HfNi2Zn (P6_3/mmc) / r²SCAN / Hf 5d projected DOS at the Fermi level (states/eV per Hf atom): 0.72 / Ni 3d projected DOS at the Fermi level (states/eV per Ni atom): 0.36 / Zn 3d projected DOS at the Fermi level (states/eV per Zn atom): 0.015
La6SnGe (P4/mmm) / r²SCAN / ε1 at 633 nm: -6.1 / imaginary part of the dielectric function at 633 nm: 23